At the r²SCAN level, NaMnO2 (C2/c, no. 15) shows a formation energy of -2.04 eV per atom.

According to r²SCAN+rVV10, AuScTe3 (P1, no. 1) has a formation energy of -0.72 eV per atom.

At the r²SCAN+U+rVV10 level, SnMo2O6 (Pmn2_1, no. 31) shows a formation energy of -2.03 eV per atom.

At the r²SCAN+rVV10 level, WBi3 (P2/m, no. 10) shows a formation energy of 0.06 eV per atom.

According to HSE, Li2FeO3 (C2/m) has a formation energy of -1.76 eV per atom.

According to r²SCAN, BaMg3O4 (Pmn21) has a formation energy of -2.88 eV per atom.

According to r²SCAN, SrNiC (C2/m) has a formation energy of 0.06 eV per atom.

At the r²SCAN+rVV10 level, CrZrSe3F (P2_1/m, no. 11) shows a formation energy of -1.65 eV per atom.

At the r²SCAN level, RbNdNb2O6 (Pmma, no. 51) (spin-restricted) shows a formation energy of -2.90 eV per atom.

According to r²SCAN+rVV10, Sr2HgSn (P4/mmm, no. 123) has a formation energy of -0.70 eV per atom.

According to r²SCAN, Li6O2(O2) (C2/m, no. 12) has a formation energy of -1.78 eV per atom.

At the HSE06+D3 level, AlWO5 (P-1) shows a formation energy of -2.25 eV per atom.

According to r²SCAN, Zr8N9 (Cmcm, no. 63) has a formation energy of -1.88 eV per atom.

According to r²SCAN, ThPaZr2Sb2 (I4mm, no. 107) has a formation energy of -0.63 eV per atom.

At the r²SCAN level, YMo2N5 (P-1, no. 2) shows a formation energy of -0.78 eV per atom.

According to r²SCAN+U, ZnInMoO4 (Imma, no. 74) has a formation energy of -1.85 eV per atom.

According to r²SCAN+rVV10, Pr5As2O10Cl (C2/m) has a formation energy of -3.07 eV per atom.

At the r²SCAN+U level, CuVO2 (C2/m, no. 12) shows a formation energy of -1.80 eV per atom.

At the r²SCAN level, MgFeCu2 (R3m) shows a formation energy of 0.07 eV per atom.

According to r²SCAN+rVV10, Mn3In2Al4Te7Se5 (Pmm2) has a formation energy of -0.66 eV per atom.

At the r²SCAN level, Ru3Si (P21/m) shows a formation energy of -0.29 eV per atom.

According to r²SCAN+U, MnIrO4 (I41md) has a formation energy of -1.43 eV per atom.

According to r²SCAN, LaNdMn4GeSi3 (Amm2, no. 38) has a formation energy of -0.63 eV per atom.

According to r²SCAN, Ti2VCN2 (R3m) has a formation energy of -1.39 eV per atom.

At the r²SCAN level, Mg3NbO5 (P321, no. 150) shows a formation energy of -2.86 eV per atom.

According to r²SCAN, W3CrPt8 (Fmmm) has a formation energy of -0.34 eV per atom.

At the r²SCAN level, La2Zn2BN3 (Pc) shows a formation energy of -1.13 eV per atom.

According to r²SCAN+rVV10, PtGaTaTe5 (P21/m) (no spin) has a formation energy of -0.35 eV per atom.

According to r²SCAN, Ca3WInAs5 (P-1, no. 2) has a formation energy of -0.81 eV per atom.

According to r²SCAN+rVV10, Fe3CoRh2 (P-3m1) has a formation energy of -0.20 eV per atom.

At the r²SCAN level, ScAlCO (R-3m, no. 166) shows a formation energy of -1.92 eV per atom.

According to r²SCAN, YAu3O6 (C2/m, no. 12) has a formation energy of -1.13 eV per atom.